atomic Cl adsorbed on a free monolayer of WSe2 (coverage of 0.66 nm⁻²) was studied in HSE06-D3//r2SCAN+rVV10 (remark: not checked against measurements), where its adsorption energy (negative if bound) equals -0.95 eV and its adsorption energy (against half a free Cl2 molecule) equals 0.36 eV.

tetragonal P42/nmc ZrO2 with Ga substituting 6.25% of the cation sites and charge-compensating vacancies on 1.56% of the O sites (in-plane lattice fixed to the polar phase's (001) plane at -1% biaxial strain, most stable orientation of this phase, one Zr30Ga2O63 special quasirandom structure) was studied in LDA (remark: not checked against measurements), where its mean optical permittivity equals 5.48.

the gas-phase dissociative electron attachment e⁻ + SiCl2(OEt) → SiCl2 + OEt⁻ was studied in PBE0-D3(BJ)//ωB97X-D3(BJ) (remark: not checked against measurements), where its thermochemical threshold energy at 0 K equals 1.53 eV.

Within HSE06 on r2SCAN+rVV10 geometries, zinc blende AlN with Ca on 12.5% of the cation sites and Ti on 12.5% of the cation sites (stress-free, one quasi-random Al36Ca6Ti6N48 cell) (remark: this method missed its lab check) is found to have a calculated band gap (counting any defect levels) of 2.7 eV.

the gas-phase dissociative electron attachment e⁻ + Ru(Me-amd)2 → Ru(Me-amd) + Me-amd⁻ (Me-amd: N,N'-dimethylacetamidinato) was studied in B2GP-PLYP-D3(BJ)//ωB97X-D3(BJ) (remark: not checked against measurements; a ground state's spin is unsure), where its thermochemical threshold energy at 0 K equals 2.93 eV.

Rh (fcc) sigma-3 (112)[1-10] symmetric tilt grain boundary containing P (solute coverage of one atom per 0.71 nm²) was studied in RPBE (remark: only its sign in r2SCAN was checked against measurements), where its Rice-Wang change in the work of separation per solute atom (negative if embrittling) (solute at its most stable site on either fracture surface) equals -0.91 eV.

Within DD-PBE0 on HSE06 geometries, an Au–O defect pair (Au_Si–O_i) in diamond cubic Si in Fd-3m (Q = 0, S = 1/2, point group ~Cs) is found to have a net spin on all the Au atoms of 0.16 electrons, a net spin on all the O atoms of 0.00 electrons and a net spin on all the Si atoms of 0.84 electrons.

A surface Co atom (bonded to 7 Si, and to Si of the adsorbate; 0.4 Å below the adsorbate-free surface's top heavy atom) beside reacted SiHCl3 (split into Cl2Si (on Co and Si), H (on Si) and Cl (on Co and Si)) on Si-terminated bare CoSi2(111) surface (outermost trilayer Si-Co-Si) (surface coverage 0.91 nm⁻²) was studied in RPBE ΔSCF on r2SCAN+rVV10 geometries (remark: its lab check passed, but had no case like this; its calibration, in a metal, may not carry over; other products may be lower), where its core-level Co 2p3/2 binding energy (from the Fermi level, calibrated to one measured line) equals 778.95 eV.

the aqueous cleavage of the Si-O bond of Si(CH2Cl)(OH)2-OSiH3 (a cluster model of a low-k film or a silane's monolayer) by H3PO4 (3 further explicit waters, etchant at 1 mol/L, associative path) was studied in ωB97M-V/C-PCM//B3LYP-D4 (remark: this method missed its lab check), where its Gibbs energy barrier at 25 °C (largest rise from the reactants or any minimum reached first) equals 82.4 kJ/mol and its log10 of the Eyring rate per bond in s⁻¹ (25 °C, 1 mol/L of etchant) equals -1.6.

one V atom on free-standing monolayer 1T-HfS2 with one S vacancy in the upper face was studied in rev-vdW-DF2 on r2SCAN+rVV10 geometries (remark: not checked against measurements; assumes that the spin changes freely), where its barrier to pass through the sheet from where it lands (from above) equals 1.88 eV and its barrier to pass through the sheet from where it lands (from below) equals 2.64 eV.

Within LAK on r2SCAN geometries, an In atom (with a share of the trapped electrons; neighbours O at 2.07, 2.19, 2.19, 2.23 and 2.41 Å; nearest metal In at 2.84 Å; 3.82 Å from the defect) at an O vacancy holding one H (charge -1; as H on metal; the missing O was bonded to 2 In and 1 Zn; nearest metals In at 1.9 Å, In at 2.0 Å, In at 2.6 Å, Ga at 3.2 Å and Ga at 3.3 Å) in a-InGaZnO4 obtained at a quenching rate of 270 K ps⁻¹ (remark: such values missed their lab check, which had only other elements; a learned potential made the glass; metals trap two of the electrons, and in HSE06 such forms are almost never as stable as charge +1; includes a lasting rearrangement of the glass) is found to have a quadrupole coupling C_Q of ¹¹⁵In of -140 MHz and a field-gradient asymmetry η of 0.32.

Within r2SCAN, a S–vacancy defect pair (S_O–V_O) in monoclinic HfO2 (net charge 0, at the O lattice position having 3 Hf atoms 2.04 to 2.14 Å away) (remark: such values missed their lab check) is found to have an initial-state O 1s binding-energy shift from the perfect crystal (one atom 3.5 Å from the defect's centre, the higher in value of 2 sorts there) of 0.26 eV, an initial-state O 1s binding-energy shift from the perfect crystal (one atom 3.8 Å from the defect's centre, the lower in value of 2 sorts there) of -0.01 eV, an initial-state O 1s binding-energy shift from the perfect crystal (one atom 3.8 Å from the defect's centre, the higher in value of 2 sorts there) of 0.06 eV, an initial-state O 1s binding-energy shift from the perfect crystal (mean over 2 atoms 4.0 Å from the defect's centre) of 0.11 eV and an initial-state O 1s binding-energy shift from the perfect crystal (one atom 4.1 Å from the defect's centre) of 0.18 eV.

Within DLPNO-CCSD(T)/CBS//B3LYP-D4 plus ωB97M-V/SMD solvation with no outer waters, complex formation in water ([Ag(H2O)5]⁺ + Cl⁻ ⇄ [AgCl(H2O)2] + 3 H2O) (remark: the same calculation in ωB97M-V/SMD missed its lab check; the method's mean absolute error on like measurements is 9.5 log units; a structure keeps a stray imaginary mode) is found to have a log10 of the binding constant at 25 °C of 15.8.

Within HSE06, an O vacancy near the interface of ZrO2 on SiO2 on Si(001) (SiO2 side of interface 1 between the upper Si(001) surface and amorphous SiO2, depth 2.2 Å, site coordinated to 2 Si) (remark: one site in one model; one charge is only metastable; not converged with the cell's size; this method missed its lab check; includes rebonding) is found to have a vertical level above valence band of Si (charge +1 to 0) of 1.45 eV, a relaxation energy after the vertical transition (charge +1 to 0) of 2.40 eV and a mass-weighted displacement ΔQ between the charge states (+1/0) of 16.9 amu^½ Å.

Within DD-PBE0 on HSE06 geometries, a F–vacancy defect pair (F_C–V_Si) in 4H-SiC in P63mc (4H polytype, charge +2, spin 3/2, on the hexagonal site of Si and the quasi-cubic site of C, about Cs symmetry, nucleus: Si with 4 C at 1.84 to 1.89 Å, 1.84 Å from the atom with the most spin) (remark: a state with opposed spins is lower; not HSE06's ground state) is found to have a net spin on the atom (in its Voronoi cell) of 0.014 electrons.

Within PBEsol, a single Ir adatom on Ir(110) is found to have a distance to the nearest Ir atom (at the easiest hop's saddle) of 2.41 Å, a height above the clean surface's outermost atom (at the easiest hop's saddle) of 1.25 Å, a Bader charge (at the easiest hop's saddle) of -0.08 e and a magnitude of its Hirshfeld spin moment (at the easiest hop's saddle) of 0.00 μB.

Within PBEsol on r2SCAN+rVV10 geometries, a (101) superlattice of rutile TiO2 and HfO2 (1 and 1 cation planes in turn, stress-free, space group Pc, the ideal rutile cell's axes) (remark: this method missed its lab check) is found to have an optical permittivity along a of 5.56, an optical permittivity along b of 5.70 and an optical permittivity along c of 6.42.

Within transition-state theory on r2SCAN+rVV10, the reaction [C3H5O]* + MoCl5 → Cl* + [C3H5O]MoCl4* at a full inhibitor layer of acetone (bound by acetone → C3H5O* + ½ H2; 4.6 per nm²) on bare Mo(110) (1.54 nm² cell, gas at 10 Pa) (remark: not checked against measurements; each molecule is taken to wait as the bound ion; from a constrained structure, not a true saddle; the adsorbed precursor is ionized, so this holds only at about one per cell; the product can fall back, so it assumes a further step that takes 1 s; the top may be a constrained point on the way into the layer; with estimated vibrations) is found to have a log10 of the net rate per site in s⁻¹, ignoring competing reactions (250 °C) of 0.9, a log10 of the net rate per site in s⁻¹, ignoring competing reactions (400 °C) of 0.2 and a log10 of the net rate per site in s⁻¹, ignoring competing reactions (550 °C) of -2.0.

The reaction O-H* + RuCp2 → O-Ru(C5H5)* + CpH (RuCp2 = bis(cyclopentadienyl)ruthenium) on a-SiO2 slab with 4.1 surface OH per nm² (cell footprint 1.45 nm²) was studied in ωB97M-V//r2SCAN+rVV10 (remark: r2SCAN+rVV10 missed its lab check on barriers; one patch of a glass that a learned potential made; the adsorbed and transition states count from slightly different forms of the surface; the reference surface relaxed to a lower form; the slab has a lower form), where its activation barrier (from the adsorbed state) equals 1.87 eV.

The reaction InCl(g) → InCl* (adsorption of a growth species) on H-terminated GaP(001)-(2×2) (one H on each dimer, 1.18 nm² cell) was studied in r2SCAN+rVV10 (remark: its k-points omit Γ, so the gap may be too wide), where its highest occupied level of the slab (before adsorption, relative to vacuum) equals -5.05 eV, its lowest unoccupied level of the slab (before adsorption, relative to vacuum) equals -3.16 eV, its highest occupied level of the slab (with the molecule adsorbed, relative to vacuum) equals -4.99 eV and its lowest unoccupied level of the slab (with the molecule adsorbed, relative to vacuum) equals -3.14 eV.

Within ωB97M-V//ωB97X-D3(BJ), the gas-phase dissociative electron attachment e⁻ + La(iPr-fmd)2 → La(iPr-fmd)⁻ + iPr-fmd (iPr-fmd: N,N'-diisopropylformamidinato) (remark: not checked against measurements) is found to have a thermochemical threshold energy at 0 K of 4.48 eV.

the reaction TaF3(OH)(g) + e⁻ → TaF2(OH)⁻(g) + F(g) was studied in CCSD(T)//ωB97X-D3(BJ) (remark: not checked against measurements), where its thermochemical threshold energy at 0 K equals 5.10 eV.

Within HSE06 on r2SCAN geometries, a Zn atom (bonded to 5 O; to 4 O without the defect; 3.70 Å from the defect) at an O vacancy (charge 0; the missing O was bonded to 1 Ga and 3 Zn; nearest metals Ga at 1.6 Å, Zn at 1.6 Å, Zn at 1.9 Å, Zn at 2.5 Å and Zn at 3.3 Å) in amorphous mixed oxide of indium, gallium and zinc in the atomic proportions 1:3:6 (remark: such values missed their lab check; a learned potential made the glass) is found to have a quadrupole coupling C_Q of ⁶⁷Zn of -19.1 MHz.

InGaZnO4:Hf (R3m, 11.1% substitution on the In site, [Hf] = 1.4×10²¹ cm⁻³) (Ga and Zn on separate crystal planes, periodically arranged neutral dopants, cell fixed to the undoped r2SCAN one, site point group m, spin-orbit interaction omitted) was studied in LAK on r2SCAN geometries (remark: not checked against measurements; another form is close in energy, and other methods may prefer it), where its Fermi level above the conduction band edge (undoped host with as many electrons in rigid bands) equals 1.309 eV and its density of states at the Fermi level (undoped host with as many electrons in rigid bands) equals 2.1e+21 per eV per cm³.

the H–Te pair (neutral atoms, isolated) (lowest-energy electronic solution found, classical scattering integral over the repulsive part of the pair potential, energy as ECM) was studied in scalar-relativistic r2SCAN (remark: not checked against measurements), where its momentum-transfer cross section (at 100 eV) equals 1.21 Å², its momentum-transfer cross section (at 300 eV) equals 0.560 Å², its momentum-transfer cross section (at 1000 eV) equals 0.207 Å² and its momentum-transfer cross section (at 3000 eV) equals 0.0668 Å².

Within r2SCAN-D4//ωB97X-D3(BJ), the reactant complex of the gas-phase abstraction Ru(EtCp)2 + CH3 → Ru(cyclo[C(CH2CH2)CHCHCHCH])(EtCp) + CH4 (spin multiplicity 2) (remark: not checked against measurements) is found to have an enthalpy at 298 K relative to the separated reactants of -2.8 kJ/mol.

Within PBEsol on HSE06 geometries, substitutional As on the Al site in alpha-Al2O3 (charge +1, spin 1/2, about C3 symmetry, nucleus: As with 6 O at 1.93 to 2.00 Å, part of the defect and with the most spin) (remark: this charge is never the stable one) is found to have a quadrupole coupling eQVzz/h of ⁷⁵As of 6.63 MHz and a net spin on the atom (in its Voronoi cell) of 0.276 electrons.

A Si vacancy in beta-Si3N4 (charge -1, spin 1/2, about C1 symmetry, nucleus: N with 2 Si at 1.63 Å, 3.18 Å from the atom with the most spin) was studied in DD-PBE0 on HSE06 geometries, where its isotropic ¹⁴N hyperfine coupling a equals 6.26 MHz, its axial ¹⁴N hyperfine coupling b (A∥ = a + 2b) equals 1.35 MHz, its quadrupole coupling eQVzz/h of ¹⁴N equals 0.89 MHz and its net spin on the atom (in its Voronoi cell) equals 0.026 electrons.

H2 adsorbed on AlN(0001), with NH2 on three in four of the top Al atoms and NH3 on the rest, carrying the product of N-H* + MoO2Cl2 → N-MoO2Cl* + HCl (1.00 nm² cell) was studied in transition-state theory on HSE06-D3(BJ)//r2SCAN+rVV10 (remark: not checked against measurements; the polar slab has an unscreened field; the precursor's own reaction is doubtful; the reference surface relaxed to a lower form), where its Arrhenius activation energy of molecular desorption (250 °C) equals 0.02 eV, its log10 of the rate constant of molecular desorption in s⁻¹ (150 °C) equals 12.4, its log10 of the rate constant of molecular desorption in s⁻¹ (250 °C) equals 12.4, its log10 of the rate constant of molecular desorption in s⁻¹ (350 °C) equals 12.4 and its log10 of the rate constant of molecular desorption in s⁻¹ (450 °C) equals 12.4.

Within ωB97M-V//ωB97X-D3(BJ), the gas-phase dissociative ionization e⁻ + GaEtCl → GaEt⁺ + Cl + 2 e⁻ (remark: not checked against measurements) is found to have a thermochemical threshold energy at 0 K of 10.37 eV.

Within B2GP-PLYP-D3(BJ)//ωB97X-D3(BJ), the gas-phase dissociative electron attachment e⁻ + SnMe(OMe) → SnMe + OCH3⁻ (remark: not checked against measurements) is found to have a thermochemical threshold energy at 0 K of 1.92 eV.

Within LC-ωPBE-D3(BJ)/SMD//B3LYP-D4, the aqueous cleavage of the As-O bond of As(OH)2-OAs(OH)2 (a cluster model of the native oxide of a III-V compound of As) by F⁻ (with 3 extra explicit water molecules and 1 M etchant, via an associative route) (remark: this method missed its lab check; the vibrations don't confirm a saddle) is found to have a Gibbs energy of the first transition state relative to the separated reactants (As-F forms, 25 °C) of 61.1 kJ/mol.